{"formula": "Zr2CaSrO6", "sg": "P4/mmm", "case": "lattice fixed to that of BaCaZr2O6", "xc": "DFT (PBE)", "theoretical smallest valence-to-conduction band gap at the same k-point [eV]": 3.623}
{"formula": "GeSiO4", "sg": "P21", "xc": "r2SCAN meta-GGA", "remark": "doubtful", "hole effective mass (harmonic mean over directions) [m_0]": 2.801}